First-principles data

orthorhombic (Pca2_1) Hf0.5Zr0.5O2(001) ferroelectric capacitor with Mo(110) electrodes at zero bias, 8 cation planes thick, ordered alloy, at -1% biaxial strain, bcc Mo strained to fit the film, abrupt single-domain model, polarization counted from cubic fluorite by PBEsol on r2SCAN+rVV10 geometries (remark: not checked against measurements) -> out-of-plane electric field in the film (negative when opposite to the polarization) 1.0 MV/cm
short-circuited Pt(111)/Hf0.5Zr0.5O2(111)/Pt(111) capacitor with the film in the ferroelectric Pca2_1 phase, 6 cation planes thick, ordered alloy, fcc Pt strained to fit the film, abrupt single-domain model, polarization counted from cubic fluorite, with Ta in place of all the outermost cations and 1/2 O added for each outermost cation at its top interface, polarized away from the top interface by RPBE on r2SCAN+rVV10 geometries (remark: not checked against measurements; an electrode reconstructed) -> out-of-plane electric field in the film (negative when opposite to the polarization) 3.4 MV/cm